[r²SCAN] B for Si in plane 5 (site 1, with 4 Si as neighbours) at a contact of amorphous Ti0.50Si0.50 on Si, sample 26: excess volume introduced by the dopant = -12.1 Å3, E_res after dopant removal = 0.0022 eV, absolute residual ΔV after dopant removal = 0.12 Å3